DFT results

Task: estimate the r2SCAN result for a (001)-oriented Zr2BeSi surface (space group Amm2, no. 38).
Answer: γ_surf 1.73 J m⁻²

Task: estimate the r2SCAN result for CeNiPtGe2 (space group P21/m, no. 11).
Answer: cell volume per atom 18.0 A^3/atom